Computed values

1. Sn4S3O3 (space group Cm, #8): r2SCAN+rVV10 (remark: doubtful: the cell and its end members may not have kept one structure) energy of mixing from Sn2O3 and Sn2S3 in the C2/m structure 89.13 meV/atom